First-principles data

At the r2SCAN meta-GGA level, calcium palladium gold nitride (Ca6Pd2AuN) in P2_1/c shows a Fermi-level density of states of 0.44 per eV per atom.
At the r2SCAN meta-GGA level, RhCu3 in C2/m shows a Fermi-level density of states of 0.52 per eV per atom.
At the r2SCAN meta-GGA level, Ni3Ga2Al in P-3m1 shows a Fermi-level density of states of 0.41 per eV per atom.
At the r2SCAN meta-GGA level, ScPdIn5 intermetallic in P4/mmm shows a Fermi-level density of states of 0.38 per eV per atom.
At the r2SCAN meta-GGA level, magnesium rhodium germanide (MgRhGe2) in Cmcm shows a Fermi-level density of states of 0.33 per eV per atom.
At the r2SCAN meta-GGA level, hafnium titanium gallium carbide (Hf2Ti4Ga3C3) in C2/c shows a Fermi-level density of states of 0.38 per eV per atom.
According to r2SCAN meta-GGA, La4RhAgAu2 in R-3m has a Fermi-level density of states of 0.89 per eV per atom.
According to r2SCAN meta-GGA, magnesium zirconium nitride (MgZr3N) in Cmcm has a Fermi-level density of states of 0.47 per eV per atom.